| compound | symmetry | case | method | remark | result |
|---|---|---|---|---|---|
| NbSiP | P4/nmm | - | vdW-DF-C09 | without LO-TO splitting | top zone-centre optical mode 471 cm⁻¹ |
| ZrTi2Se6 | P-3m1 | -2.4% uniaxial strain along [1-100] | rVV10 | - | lowest zone-centre optic mode frequency (negative when imaginary) 23.59 cm⁻¹ |
| orthorhombic Cr2Ni | Fmmm | - | HSE | - | ΔEf 0.86 eV per atom |
| CuZn2AlTe4 | I-42m | - | GGA-PBEsol | - | effective mass of electrons 0.09 m0 |
| trigonal Ta5W | P-3m1 | at 16 GPa | r²SCAN | without LO-TO splitting | top zone-centre optical mode 199 cm⁻¹ |
| tetragonal Al4GaP5 | I-4 | +0.8% biaxial strain in the (001) plane | DFT-LDA | - | theoretical smallest direct gap 2.027 eV |
| Ir2CuAl4 | R-3m | - | r2SCAN+rVV10+SOC | - | ΔEf -0.73 eV per atom |
| orthorhombic O8Si3Sn | Cmmm | - | GGA-PBEsol | - | bulk modulus B0 261 GPa |
| trigonal BIn3N3P | P3m1 | +2% biaxial strain in the (11-20) plane | optB88-vdW | - | volume 15.8 A^3/atom |
| rhombohedral C2MgO6Pb | R-3 | - | HISS | - | volume 11.6 A^3/atom |
| rhombohedral Al2Ga5InSb8 | R3m | - | DFT-LDA | doubtful: it includes the strain energy of another functional's geometry | ΔEf -0.10 eV per atom |
| orthorhombic Mo2Nb | Cmmm | - | GGA-PBEsol | - | bulk modulus B0 248 GPa |
| tetragonal Al3As4In | I-42m | - | DD-RSH-CAM | - | theoretical smallest direct gap 2.099 eV |
| rhombohedral KNbO3 | R3m | -1.5% uniaxial strain along [1-100] | GGA-PBEsol | - | theoretical electronic band gap 1.98 eV |
| Ba2MgB2S6 | C2/m | - | r2SCAN+D3(BJ) | - | effective mass of electrons 0.71 m0 |
| tetragonal IrRh2Ti3 | P4/mmm | - | DFT-LDA | doubtful: it includes the strain energy of another functional's geometry | ΔEf -0.77 eV per atom |